DFT results

When GaAs in F-43m (in shear on (111) along [-1-12], other stresses relaxed) is calculated with r2SCAN, the Cauchy shear stress at 21% shear strain is 9.05 GPa, the Cauchy shear stress at 24.5% shear strain is 10.1 GPa, the Cauchy shear stress at 28% shear strain is 10.6 GPa, the Cauchy shear stress at 31.5% shear strain is 10.4 GPa and the Cauchy shear stress at 35% shear strain is 9.55 GPa.

We ran binary-encounter-Bethe (BEB) theory on Hartree-Fock orbitals with an ωB97M-V threshold on gaseous Sn(OH)(Me-amd) (name: (N,N'-dimethylacetamidinato)(hydroxo)tin) (remark: not checked against measurements) and found that its σ_ion (total, electron impact, 50 eV) is 18.1 Å², its σ_ion (total, electron impact, 70 eV) is 19.3 Å², its σ_ion (total, electron impact, 100 eV) is 18.8 Å², its σ_ion (total, electron impact, 200 eV) is 15.0 Å², its σ_ion (total, electron impact, 500 eV) is 8.85 Å² and its σ_ion (total, electron impact, 1000 eV) is 5.38 Å².

We ran DD-r²SCAN on the Se_{O} defect in corundum (aluminium oxide) (net spin 1 μB at charge +1 and 0 μB at charge 0) (remark: one charge is never the lowest (negative U)) and found that its donor level (+1/0) above Ev is 3.32 eV and its donor level (+1/0) below Ec is 6.83 eV.

We ran PBEsol on lithium interstitial migration in wurtzite zinc(II) oxide in P63mc (path: the lowest for long-range travel along one line, charge +1) (remark: a rival form or path lies close; not checked against measurements) and found that its migration volume (positive if pressure raises the barrier) is 1.2 Å^3, its biaxial strain sensitivity of the activation energy for migration, (001) plane, tension positive is -49 meV/% and its strain sensitivity of the diffusion (migration) barrier, ∂Em/∂ε, uniaxial stress along [100], tension positive is -13 meV/%.

When a Zn atom (bonded to 4 O at 1.86 to 2.15 Å) in amorphous indium gallium zinc oxide with an atomic ratio of In:Ga:Zn = 2:2:1 (defect-free, quenched sample 8) is calculated with HSE06 on r²SCAN geometries (remark: such values missed their lab check; a learned potential made the glass), the C_Q(⁶⁷Zn) is 31.6 MHz.

When an interstitial H2 molecule in amorphous In-Ga-Zn oxide (In:Ga:Zn = 1:3:6) (mean over sites beside voids) is calculated with DD-PBE0 + transition-state theory with r²SCAN prefactors (remark: a learned potential made the glass; not checked against measurements), the log10 rate constant (s⁻¹) for the lowest-barrier conversion of H2 into one metal-bound H and a hydroxyl, q = 0, T = 100 °C is 5.3, the log10 rate constant (s⁻¹) for the lowest-barrier conversion of H2 into one metal-bound H and a hydroxyl, q = 0, T = 250 °C is 7.1 and the log10 rate constant (s⁻¹) for the lowest-barrier conversion of H2 into one metal-bound H and a hydroxyl, q = 0, T = 400 °C is 8.1.

We ran r²SCAN+rVV10 on P21/c Hf0.5Zr0.5O2 with 3.12% of the cations replaced by Gd and 3.12% by Ta (stress-free, one quasi-random Hf15Zr15GdTaO64 cell) and found that its effective coordination number around Gd is 6.8, its mean bond length around Gd is 2.277 Å, its effective coordination number around Hf is 6.7, its mean bond length around Hf is 2.129 Å, its effective coordination number around Zr is 6.7 and its mean bond length around Zr is 2.141 Å.

We ran r²SCAN-D4//ωB97X-D3(BJ) on the gas-phase dissociative electron attachment e⁻ + Pd(allyl)2 → Pd(allyl)⁻ (rearranged) + allyl (remark: not checked against measurements) and found that its minimum energy thermochemically required for the reaction at 0 K is 2.01 eV.

We ran r2SCAN on an O atom (bonded to 2 In, 1 Ga and 1 Zn; 3.21 Å from the defect) at an O vacancy holding one H (charge +1; as H on metal; the missing O was bonded to 2 Ga and 1 Zn; nearest metals Zn at 2.2 Å, Ga at 2.2 Å, Ga at 2.4 Å, Zn at 2.8 Å and Ga at 3.2 Å) in amorphous InGaZnO4 (remark: not checked against measurements; a learned potential made the glass; without the cell's charged background, about 0.2 eV higher per unit of positive charge; with the core hole its sign may differ) and found that its O 1s binding energy shift in the initial-state approximation, relative to the O mean in the pristine film is 0.24 eV and its initial-state contribution to the O 1s binding energy shift, referenced to the same atom with no defect present is 0.23 eV.

We ran r2SCAN on a single oxygen vacancy co-decorated with H and F near the amorphous Al2O3/amorphous InGaZnO4 heterointerface (6.4 Å into the amorphous InGaZnO4 from interface 1) (remark: one site in one model; the defect moves or rebonds away from this site; a lower structure may be missing; not checked against measurements) and found that its reaction energy of passivation referenced to H2 and F2 molecules (exothermic < 0), Fermi level at amorphous InGaZnO4 mid-gap is -3.83 eV and its passivation reaction energy (negative if exothermic) from HF (Fermi level at mid-gap of amorphous InGaZnO4) is -1.01 eV.

When gas-phase negative ion formation via e⁻ + AsOCl2 → AsCl2⁻ + O is calculated with B2GP-PLYP-D3(BJ)//ωB97X-D3(BJ) (remark: not checked against measurements; a ground state's spin is unsure), the minimum energy thermochemically required for the reaction at 0 K is 1.42 eV.

We ran harmonic transition-state theory on r²SCAN+rVV10//rev-vdW-DF2 on the dissociation of adsorbed Si2Cl6 into adsorbed SiCl2SiCl3 and adsorbed Cl on the Si-terminated (021) surface of C49-TiSi2 (indexed with a < c < b) (remark: the same calculation in rev-vdW-DF2 missed its lab check on barriers) and found that its log10 of the rate constant of the forward reaction in s⁻¹ at 200 °C is 6.3, its log10 of the rate constant of the forward reaction in s⁻¹ at 300 °C is 7.4, its log10 of the rate constant of the forward reaction in s⁻¹ at 400 °C is 8.1, its base-10 logarithm of the per-site reverse rate constant in s⁻¹ at 300 °C and unit coverages is -3.9 and its log10 of the reactive sticking coefficient at 300 °C is -5.8.

We ran r²SCAN-D4//ωB97X-D3(BJ) on the gas-phase dissociation Ge(vinyl)4 → Ge(vinyl)3 + C2H3 (remark: not checked against measurements) and found that its bond strength (BDE, 0 K) is 3.27 eV.

When an extra Mo atom in organosilicate glass (SiCOH) with one methyl group to each Si (charge 0, mean over cells) is calculated with r²SCAN+rVV10 on r²SCAN geometries (remark: not checked against measurements; the glass is a bond-switching model; charge or spin leaves the guest in some cells; an electronic state is unsure; a lower path may be missing), the diffusion barrier for 10 Å of travel starting at the global-minimum site is 2.88 eV.

We ran unimolecular rate theory on r²SCAN-D4//PBE0-D3(BJ) on gaseous cyclo[C(CH2CH3)CH2CH2CH2CH2CH] (10 Pa in 100 Pa of N2) (remark: the same calculation in ωB97M-V missed its lab check on main-group rates; faster routes may be missing) and found that its lg(k_upper / s⁻¹) at 100 °C, one-step unimolecular decomposition, sum over channels is -19.4, its lg(k_upper / s⁻¹) at 200 °C, one-step unimolecular decomposition, sum over channels is -11.4, its lg(k_upper / s⁻¹) at 300 °C, one-step unimolecular decomposition, sum over channels is -6.0, its lg(k_upper / s⁻¹) at 400 °C, one-step unimolecular decomposition, sum over channels is -2.3 and its temperature for an upper-limit total one-step unimolecular decomposition rate of 0.01 s⁻¹ is 410 °C.

When the aqueous cleavage of the Si-C bond of Si(OH)3-CH2Cl (a cluster model of a low-k film, as made or after a plasma) by F⁻ (3 further explicit waters, etchant at 1 mol/L, associative path) is calculated with ωB97M-V/C-PCM//B3LYP-D4 (remark: this method missed its lab check; the change with temperature is unreliable), the log10 of the per-bond transition state theory rate in s⁻¹ at 80 °C in 1 M etchant is -5.5.

We ran ωB97M-V//r²SCAN+rVV10 on Mo(CO)6 adsorbed on a full inhibitor layer of methanesulfonic acid (bound by MeSO3H + OH* → CH3SO3* + H2O; 3.4 per nm²) on a-SiO2 (4.1 OH/nm²) (1.45 nm² cell) (remark: not checked against measurements; one patch of a glass that a learned potential made; the slab has a lower form) and found that its adsorption energy for molecular (undissociated) adsorption, negative if favorable is -0.68 eV.

We ran rev-vdW-DF2//r²SCAN+rVV10 on the etch step (*Ge)2(*GeH)GeH + H2O(g) → (*Ge)(*GeH)GeH(OH) + *GeH (H2O breaking the Ge-Ge back bond) on Ge(100)-(2×1) passivated with one H per dimer atom (two per dimer) (1.28 nm² cell) (remark: not checked against measurements) and found that its adsorption energy before reaction (negative if bound) is -0.21 eV and its reaction energy referenced to the separated reactants is 0.75 eV.

We ran transition-state theory on rev-vdW-DF2//r²SCAN+rVV10 on the reaction thiophene → C4H4S* (with its ring open) on Cu(111) (clean surface) (0.88 nm² cell, gas at 10 Pa) (remark: this method missed its lab check on sticking probabilities; the product can fall back, so it assumes a further step that takes 1 s) and found that its base-10 logarithm of the per-site net rate in s⁻¹ at 150 °C, assuming no competing reactions is -9.5, its base-10 logarithm of the per-site net rate in s⁻¹ at 250 °C, assuming no competing reactions is -10.3, its base-10 logarithm of the per-site net rate in s⁻¹ at 350 °C, assuming no competing reactions is -10.8 and its base-10 logarithm of the per-site net rate in s⁻¹ at 450 °C, assuming no competing reactions is -11.1.

We ran r2SCAN on L12 YPd3 in Pm-3m (r2SCAN structure) and found that its ρλ at constant λ is 16.6 ×10⁻¹⁶ Ω m².

When the reaction O-[C6H11]* + Ru(EtCp)2 → O-Ru(EtCp)* + [C6H11]EtCp (Ru(EtCp)2 = bis(ethylcyclopentadienyl)ruthenium) at a full inhibitor layer of 3-hexyne (bound by hexyne + H* → C6H11*; 2.5 per nm²) on amorphous HfO2 with 6.7 OH per nm² (1.19 nm² cell) is calculated with r²SCAN+rVV10 (remark: not checked against measurements; one patch of a glass that a learned potential made; the separated products may be too high), the net reaction energy with reactants and products at infinite separation is 2.74 eV.

When the bond scission of adsorbed CH2CHCHCO that gives CHCHCHCO* and H* on rhodium (111) is calculated with rev-vdW-DF2, the length of the breaking C-H bond in the transition state is 1.61 Å, the imaginary frequency of the transition state (magnitude, rigid slab) is 777 1/cm, the net QTAIM charge on the adsorbate in the transition state is -0.59 e and the zero-point vibrational energy correction to the forward reaction barrier is -0.18 eV.

We ran r²SCAN+rVV10 on an antiparallel SnSe2 homobilayer with an interlayer registry midway between AbC AcB and AbC BaC (under a vertical pressure of 4 GPa, sites lettered from the bottom, anions in capitals) (remark: not checked against measurements) and found that its H − H(AbC AcB) is 61.06 meV per unit cell and its interlayer distance between facing atomic planes is 2.750 Å.

When the aqueous cleavage of the W-O bond of WO2(OH)-OWO2OH (a cluster model of WO3) by H3PO4 (3 further explicit waters, etchant at 1 mol/L, an alternative to the lowest path found, a path on which the metal first binds the new group) is calculated with r²SCAN-D4/SMD//B3LYP-D4 (remark: this method missed its lab check; the metal has fewer neighbors than in many solids, so may react far more easily than its film; the metal may hold too few waters; ωB97M-V's barriers on metals are below measured ones; forms with a further bridge, which can be much lower, were left out), the activation free energy at 25 °C (largest rise from the reactants or any earlier minimum) is 40.3 kJ/mol.

When an In atom (neighbours O at 2.08, 2.09, 2.12, 2.24 and 2.29 Å; nearest metal Zn at 3.15 Å; 4.44 Å from the defect) at an O vacancy (charge +1; the missing O was bonded to 3 In and 1 Ga; nearest metals Ga at 1.8 Å, In at 2.4 Å, In at 2.4 Å, In at 2.5 Å and Ga at 3.6 Å) in amorphous indium gallium zinc oxide with an atomic ratio of In:Ga:Zn = 2:1:2 is calculated with r2SCAN (remark: a learned potential made the glass; this form is never the stable one in HSE06), the Ns↑ − Ns↓ in the atom's PAW sphere is 0.003 electrons, the p-projected spin density integrated over the atomic PAW sphere is 0.000 electrons and the d spin density integrated over the atom's PAW sphere is 0.001 electrons.

We ran r²SCAN+rVV10 on the reaction Ru(tmm)(CO)3 → Ru(tmm)(CO)2* + CO (Ru(tmm)(CO)3 = tricarbonyl(trimethylenemethane)ruthenium) on OH-terminated disordered RuO2 layer on Ru(0001) at 3.8 OH/nm², modelling native ruthenium oxide (1.57 nm² cell) (remark: this method missed its lab check on barriers; includes a change of the surface's moments; one patch of a glass that a learned potential made; other bonds change too; the adsorbed molecule has a nearly broken bond) and found that its Ea from the adsorbed state is 1.46 eV.

When the reaction [C2H3O2]H* + Hf(NMe2)4 → [C2H3O2]Hf(NMe2)3* + HNMe2 (Hf(NMe2)4 = tetrakis(dimethylamido)hafnium) at a full inhibitor layer of acetic acid (bound by AcOH + OH* → C2H3O2* + H2O; 3.9 per nm²) on a-Ta2O5 (4.7 OH/nm²) (1.27 nm² cell) is calculated with optB88-vdW//r²SCAN+rVV10 (remark: not checked against measurements; one patch of a glass that a learned potential made; the slab has a lower form), the final-state energy with products adsorbed, relative to reactants at infinite separation is -2.94 eV and the net reaction energy with reactants and products at infinite separation is -2.12 eV.

We ran harmonic transition-state theory on RPBE//rev-vdW-DF2 on *HN(CH3)2 → *N(CH3)2 + *H on theta-CuAl2(001) (Al-terminated) and found that its log10 of the rate constant of the forward reaction in s⁻¹ at 200 °C is 4.9, its log10 of the rate constant of the forward reaction in s⁻¹ at 300 °C is 6.4, its log10 of the rate constant of the forward reaction in s⁻¹ at 400 °C is 7.4, its base-10 logarithm of the per-site reverse rate constant in s⁻¹ at 300 °C and unit coverages is 6.5 and its log10 of the reactive sticking coefficient at 300 °C is -6.4.

When charge-compensated Y/Ti co-doped polar orthorhombic Hf0.5Zr0.5O2 (Pca2_1) with Y on 12.5% and Ti on 6.25% of cation sites and vacancies on 3.12% of O sites (stress-free, one quasi-random Hf13Zr13Y4Ti2O62 cell, single domain, axis 1 the long one and 3 along the polarization as counted from fluorite) is calculated with r²SCAN+rVV10 (remark: not checked against measurements), the piezoelectric charge constant d33 is -1.1 pm/V, the piezoelectric charge constant d31 is -1.1 pm/V, the piezoelectric charge constant d32 is -1.0 pm/V, the piezoelectric charge constant d15 is -0.4 pm/V, the piezoelectric charge constant d24 is 10.4 pm/V and the substrate-clamped piezoelectric response d33,f along c is -1.75 pm/V.

When the reaction Si2H6* → SiH3SiH2* + H* on Mo(110) precovered with 8.0 O per nm² (1.12 nm² cell) is calculated with harmonic transition-state theory on RPBE//rev-vdW-DF2 (remark: the layer rearranges into a higher form than its reference, and a lower one may exist; an adsorbate has partly split), the base-10 logarithm of the per-site reverse rate constant in s⁻¹ at 300 °C and unit coverages is 10.1.

When NiSi (nickel monosilicide) in Pnma (stoichiometric crystal) is calculated with RPBE + transition-state theory with r²SCAN vibrations (remark: the same calculation in r2SCAN missed its lab check on diffusion in compounds; a lower path may exist), the activation energy for net-transport (non-tracer) diffusion of whole formula units along the a axis at 300 °C is 3.07 eV, the log10 Da of whole formula units (Da in cm²/s, net transport along a, not tracer) at 100 °C is -41.5, the log10 Da of whole formula units (Da in cm²/s, net transport along a, not tracer) at 300 °C is -27.1 and the log10 Da of whole formula units (Da in cm²/s, net transport along a, not tracer) at 400 °C is -23.0.

We ran PBE0-D3(BJ)//ωB97X-D3(BJ) on the gas-phase ion-pair formation e⁻ + GeCl2(PMe3) → GeCl(PMe3)⁺ + Cl⁻ + e⁻ (remark: not checked against measurements) and found that its minimum energy thermochemically required for the reaction at 0 K is 6.50 eV.